Computed values

PBEsol on r2SCAN geometries gives the recoil ejection of ZnF from the surface of wz-ZnO(101̄0) surface, modified from bare by replacing O with 2 F (6.0 nm⁻²) (outward normal kick, whole ZnF moiety with shared ligands, anchored by 1 Zn-O, 2 Zn-F and 1 F-Zn bonds, Zn 0.75 Å below the highest atom, 1.34 nm² cell, 0 K) (remark: not checked against measurements) an unrelaxed removal energy of neutral ZnF (all atoms fixed) of 8.02 eV.
HSE06 on r2SCAN geometries gives Ni on Si's site at the Si core of the basal 90° Shockley partial in SiC (P6₃mc, No. 186) (4H polytype, Burgers vector 1/3⟨1-100⟩, line along ⟨11-20⟩, glide plane (0001), core structure: glide set, with the single-period reconstruction, one defect per 12.3 Å of line) (remark: the same calculation in r2SCAN missed its lab check in Si) an Eb to the dislocation (q = -1, Eb > 0 attractive) of 2.17 eV, an Eb to the dislocation (q = +1, Eb > 0 attractive) of 3.42 eV and an Eb to the dislocation (q = 0, Eb > 0 attractive) of 2.80 eV.
r2SCAN+rVV10 gives the reaction Se-Se + HCl → Se-Cl + H-Se of one molecule with one Se-Se bond in a-GeSe₂ (at one 2.34 Å bond picked for a low transition state and for a low product, with the attacked Se bonded to 1 Se and 1 Ge, and the leaving Se to 1 Se and 1 Ge at an angle of 101° to the bond, before the molecule comes) (remark: a learned potential made the glass) a net atomic charge on the attacked Se (Bader) of -0.24 e and a net atomic charge of the leaving Se from Bader analysis of -0.21 e.
LAK with a full core hole on r2SCAN geometries gives an O atom (neighbours Zn at 1.95 Å (which has 4 O), Zn at 1.97 Å (4 O), Zn at 2.00 Å (4 O), Zn at 2.14 Å (4 O)) in amorphous gallium zinc oxide with an atomic Ga:Zn ratio of 1:5 (pristine, quenched model 5, 1 eV broadening, energies calibrated against the measured ZnO peak) (remark: not checked against measurements; a learned potential made the glass) an O K-edge σ_abs at peak 1 of 4 of 0.94 Mb, a σ_peak (O K-edge, 2nd of 4 peaks) of 0.83 Mb, a peak absorption cross section σ_peak at the oxygen K edge (3rd peak out of 4) of 0.57 Mb and an O K-edge XAS intensity at the top of peak 4 of 4 (as a cross section) of 0.54 Mb.
r2SCAN meta-GGA predicts that interstitial H in amorphous In-Ga-Mg oxide (In:Ga:Mg = 1:1:1) (Fermi level at the conduction band minimum, against ½H2) (remark: a learned potential made the glass; not checked against measurements; some of its traps are shallow in r2SCAN, and may ionise in a larger cell) has a std. dev. of formation energy over sites, q = -1 of 0.40 eV.
HSE06 hybrid DFT gives a Hf atom (bonded to 5 O at 1.98 to 2.34 Å and 1 H at 1.99 Å; bonded to the added H; 1.3 Å into the orthorhombic Hf0.5Zr0.5O2 from the interface) at an O vacancy with added 2 H (charge -2; 0.1 Å into the amorphous SiO2 from the interface) in a stack of interface model of orthorhombic Hf₀.₅Zr₀.₅O₂(100) on a-SiO₂ (remark: one small model of the interface; the alloy is an ordered stand-in) a q_Hf (IAO, ground state) of 1.36 e.
G0W0@ωB97X-D3(BJ)//ωB97X-D3(BJ) predicts that gaseous TiH3 (name: titanium trihydride) (remark: not checked against measurements) has a binding energy of occupied level 1, counted from the highest, with levels of like energy grouped of 9.1 eV, a binding energy of occupied level 2, counted from the highest, with levels of like energy grouped of 10.8 eV, a binding energy of occupied level 3, counted from the highest, with levels of like energy grouped of 10.8 eV, a binding energy of occupied level 4, counted from the highest, with levels of like energy grouped of 11.9 eV and a binding energy of occupied level 5, counted from the highest, with levels of like energy grouped of 12.0 eV.
LAK on r2SCAN geometries gives ZnO:Ge (P63mc, [Ge] = 2.6×10²¹ cm⁻³, 6.25% of Zn sites) (neutral dopant array, unrelaxed cell (undoped r2SCAN lattice), site symmetry m, SOC off) (remark: not checked against measurements; the conduction band edge is ill-defined) an energy shift on doping of the lowest component of the split conduction band minimum of -1.180 eV, a CB-edge spectral weight in the lowest split level of 27 %, an energy shift on doping of the second-lowest component of the split conduction band minimum of 0.869 eV and a CB-edge spectral weight in the 2nd-lowest split level of 58 %.
r2SCAN+rVV10 with HSE06 band edges predicts that an aluminum interstitial defect (Alᵢ) in antimonselite (Sb₂Se₃) (remark: a lower state may be missing) has a zero-phonon energy for electron capture at a centre of charge +2 of 0.88 eV and a relaxation energy E_rel (electron capture, initial charge +2) of 0.71 eV.
HISS + transition-state theory with r2SCAN prefactors gives an O vacancy in amorphous In-Ga-Zn oxide (In:Ga:Zn = 5:1:3) (mean over sites) (remark: a learned potential made the glass; not checked against measurements; leaves out hops that are too fast for the theory, which lowers the mean) a log10 of the vacancy hop rate (s⁻¹), lowest-barrier hop, charge state +2, 100 °C of 2.6 and a log10 of the vacancy hop rate (s⁻¹), lowest-barrier hop, charge state +2, 250 °C of 5.5.
HSE06 on r2SCAN+rVV10 geometries gives bilayer WSSe with the Se–Se interface (S–W–Se/Se–W–S) and AbA BcB stacking (biaxial strain ε = +2%, site order: bottom to top, uppercase = anion) (remark: not checked against measurements) a vacuum-aligned VBM at Γ (upper-side vacuum) of -5.928 eV, a wavefunction weight on layer 1 from the bottom at the valence band edge Ev of 45 %, a wavefunction weight on layer 2 from the bottom at the valence band edge Ev of 55 %, an EC(K) − E_vac,top of -4.408 eV, a layer 1 contribution to the CBM (layers counted from the bottom) of 100 % and a layer 2 contribution to the CBM (layers counted from the bottom) of 0.00 %.
rev-vdW-DF2 predicts that the elementary step RhCl₃* → RhCl₂* + Cl* on B-covered Rh(111) with 23.8 preadsorbed B atoms per nm² (in-plane cell area 1.01 nm²) (remark: this method missed its lab check on clean surfaces' barriers; the layer has a lower arrangement that the search missed; the saddle has no imaginary mode on a rigid slab; the surface itself rearranges; counts from the reactant's rearranged layer; the saddle is mainly another motion than the bond's breaking) has an ETS relative to the gas-phase reactant of -5.66 eV.
r2SCAN+rVV10 gives antipolar o-HfO₂ (Pbca) with 6.25% In cation substitution compensated by 1.56% vacancies on the O sublattice (polar-phase (001) in-plane lattice, ε∥ = -2%, this phase in its lowest-energy epitaxial orientation, single quasirandom Hf₃₀In₂O₆₃ supercell) a mean net Bader charge of In of 2.01 e, a mean net Bader charge of Hf of 2.72 e and a mean net Bader charge of O of -1.36 e.
PBEsol on r2SCAN+rVV10 geometries gives an M-phase (P21/c) HfO₂ (001) film with 6 layers of metal ions and vacuum on both sides (p(2×1), clean surfaces, 1 substitutional Ta at Hf sites with 1 N at O sites per 53 Å² cell, dopants in the second cation layer from the surface) (remark: not checked against measurements) a doping energy with monoclinic TaON as Ta reservoir and monoclinic HfO₂ as product phase of 0.436 eV per Ta and a change in E_vac(dopant side) − E_vac(far side) due to doping of -0.21 eV.
PBEsol ΔSCF on r2SCAN+rVV10 geometries gives a surface Ga atom (bonded to 3 O, and to N of the adsorbate; level with the adsorbate-free surface's top heavy atom) beside reacted SiH3(NiPr2) (split into C6H16NSi (on Ga and O) and H (on Ga)) on adsorbate-free β-Ga₂O₃(010) (adsorbed at an areal density of 0.73/nm²) (remark: its lab check passed, but had no case like this; the surface is metastable, as it has a lower form; its calibration, in a metal, may not carry over; other products may be lower) a Ga 2p3/2 binding energy (referenced to the vacuum level of the adsorbate-free surface, calibrated to one measured line) of 1123.46 eV.
r2SCAN ΔSCF gives an O atom (neighbours Ga at 1.90 Å (which has 4 O), Ga at 1.97 Å (3 O), In at 2.12 Å (6 O); 2.34 Å from the defect) at an O vacancy with one H 2.9 Å away (charge -1; as H on metal; the missing O was bonded to 4 Ga; the metals nearest to the vacant site are Ga at 1.4 Å, Ga at 1.5 Å, Ga at 2.4 Å, Ga at 3.5 Å and Ga at 3.8 Å) in amorphous indium gallium oxide with an atomic In:Ga ratio of 1:5 (remark: not checked against measurements; a learned potential made the glass; metals trap two of the electrons, and in HSE06 such forms are almost never as stable as charge +1; without the cell's charged background, about 0.2 eV higher per unit of positive charge) an O 1s chemical shift in binding energy, referenced to the average of all O sites in the defect-free film of -0.93 eV.